Calculations on an Al atom (in C2H6Al; bonded to 2 C, and to 3 Pd of the surface) of the adsorbed product of the step AlMe3 → AlMe2* + Me* on uncovered (111) face of palladium (coverage 0.95 × 10¹⁴ cm⁻²) with PBEsol ΔSCF on r²SCAN+rVV10 geometries (remark: its lab check passed, but had no case like this; its calibration, in a metal, may not carry over; the product may have lower forms) yield an Al 2p3/2 BE (vs. EF, one-point calibration to experiment) of 72.58 eV. With PBEsol ΔSCF on r²SCAN+rVV10 geometries, we obtain for a surface Al atom (bonded to 2 F and 3 O; 1.1 Å below the adsorbate-free surface's top heavy atom) beside reacted CH2 (turned into CH2F (with F from the slab, on Al)) on (0001) face of alpha-phase Al2O3, fluorinated to 15.3 bridging F per nm² (coverage 0.73 × 10¹⁴ cm⁻²) (remark: its lab check passed, but had no case like this; its calibration, in a metal, may not carry over; other products may be lower) a BE(Al 2p3/2) relative to E_vac of the surface prior to adsorption (single-line experimental calibration) of 81.45 eV. With r²SCAN ΔSCF on r²SCAN+rVV10 geometries, we obtain for an Al atom (in C4H10AlO; bonded to O and C, and to Cl of the surface) of reacted AlMe2(OiPr) (split into C4H10AlClO (with Cl from the slab, with no bond to the surface) and CH3 (on Si)) on Si(111):Cl with a single Cl on every topmost Si atom (coverage 0.87 × 10¹⁴ cm⁻²) (remark: its lab check passed, but had no case like this; its calibration, in a metal, may not carry over; other products may be lower) a BE(Al 2p3/2) relative to E_vac of the surface prior to adsorption (single-line experimental calibration) of 79.68 eV. With r²SCAN ΔSCF on r²SCAN+rVV10 geometries, we obtain for a surface Al atom (bonded to F and 3 N; 1.7 Å below the adsorbate-free surface's top heavy atom) beside reacted SiH2Cl2 (split into ClH2Si (on Al and F) and Cl (on Al)) on AlN (0001) face with adsorbed fluorine (F/top-layer Al atomic ratio = 0.75) (coverage 1.00 × 10¹⁴ cm⁻²) (remark: its lab check passed, but had no case like this; the slab has an unscreened polarization field; the slab's own field lowers the top's lines by roughly 0.55 eV against the substrate's; its calibration, in a metal, may not carry over; other products may be lower) a BE(Al 2p3/2) relative to E_vac of the surface prior to adsorption (single-line experimental calibration) of 79.73 eV. With r²SCAN ΔSCF on r²SCAN+rVV10 geometries, we obtain for a surface Al atom (bonded to 7 Al, and to O of the adsorbate; 0.3 Å above the adsorbate-free surface's top heavy atom) beside intact adsorbed RuO4 on bare Al(111) (coverage 0.91 per nm²) (remark: its lab check passed, but had no case like this; at best metastable, as a reacted form is lower) an Al 2p3/2 BE (vs. EF, one-point calibration to experiment) of 72.73 eV, an Al 2p3/2 core-level shift with respect to the substrate line of 0.08 eV, an initial-state contribution to the substrate-referenced aluminum 2p3/2 binding-energy shift of -0.13 eV and a final-state contribution to the Al 2p3/2 core-level shift relative to the substrate peak of 0.21 eV. Calculations on an Al atom (bonded to 3 C, and to As of the surface) of intact adsorbed AlMe3 on bare GaAs(110) surface (coverage 0.74 × 10¹⁴ cm⁻²) with PBEsol ΔSCF on r²SCAN+rVV10 geometries (remark: its lab check passed, but had no case like this; its calibration, in a metal, may not carry over) yield a BE(Al 2p3/2) relative to E_vac of the surface prior to adsorption (single-line experimental calibration) of 78.05 eV.